Computed values

Task: estimate the TASK result for V_O near the interface of m-HfO₂ (001) over amorphous SiO₂ (within monoclinic HfO₂, 0.2 Å away from interface no. 1) (remark: one site in one model; the defect moves or rebonds away from this site; the same calculation in HSE06 missed its lab check).
Answer: E(+2/0) − E_v, m-HfO₂ 4.63 eV